CoTeBr in C2/m, nanosheet, 3 layers thick by r²SCAN+rVV10 -> nearest-neighbor distance averaged over all atoms 2.496 Å, out-of-plane distance between the outermost atoms 14.86 Å, mean interlayer distance 6.037 Å
ordered Mg0.2Hg0.8Se0.2Te0.8(100) in Imm2, 4.6 Å thick by DFT-r2SCAN -> nearest-neighbor distance averaged over all atoms 2.707 Å, film thickness measured between the outermost atomic centers 2.880 Å, minimum interatomic distance 2.572 Å
ScBiS2(010) in C2/c, 3.6 Å thick by DFT-r2SCAN -> nearest-neighbor distance averaged over all atoms 2.534 Å, film thickness measured between the outermost atomic centers 2.214 Å, minimum interatomic distance 2.429 Å
PbO2, (110) film, about 9 Å thick, with Se for the outermost O by DFT-PBEsol -> nearest-neighbor distance averaged over all atoms 2.153 Å, out-of-plane distance between the outermost atoms 10.03 Å, substituent–host NN distance in the slab 2.567 Å
Hf2Si(10-10) in P-62m, 12.5 Å thick by DFT-r2SCAN -> nearest-neighbor distance averaged over all atoms 2.713 Å, film thickness measured between the outermost atomic centers 10.91 Å, minimum interatomic distance 2.644 Å
PdNi4(110) in I4/m, 8.0 Å thick by DFT-r2SCAN -> nearest-neighbor distance averaged over all atoms 2.430 Å, film thickness measured between the outermost atomic centers 6.978 Å, minimum interatomic distance 2.402 Å
SrGeN2 in P21/c, (001) surface, 5.2 Å film by DFT-HSE06 -> nearest-neighbor distance averaged over all atoms 1.943 Å, film thickness measured between the outermost atomic centers 4.228 Å, minimum interatomic distance 1.766 Å
CoPt4Pd in P4/mmm, (110) surface, 7.7 Å film by DFT-r2SCAN -> nearest-neighbor distance averaged over all atoms 2.647 Å, film thickness measured between the outermost atomic centers 6.006 Å, minimum interatomic distance 2.551 Å
MgSc2Br6 in C2/m, nanosheet, 3 layers thick by r²SCAN+D3(BJ) -> nearest-neighbor distance averaged over all atoms 2.670 Å, out-of-plane distance between the outermost atoms 16.32 Å, mean interlayer distance 6.394 Å
Pb4SSe3 in P21/m, (100) surface, 8.6 Å film by DFT-HSE06 -> nearest-neighbor distance averaged over all atoms 2.818 Å, film thickness measured between the outermost atomic centers 6.521 Å, minimum interatomic distance 2.741 Å
CoPtNi2Al4(110) in P4mm, 6.1 Å thick by DFT-r2SCAN -> nearest-neighbor distance averaged over all atoms 2.466 Å, film thickness measured between the outermost atomic centers 4.438 Å, minimum interatomic distance 2.372 Å
ZrTa5Ru6 in P2/m, (001) surface, 20.4 Å film by DFT-r2SCAN -> nearest-neighbor distance averaged over all atoms 2.678 Å, film thickness measured between the outermost atomic centers 18.31 Å, minimum interatomic distance 2.568 Å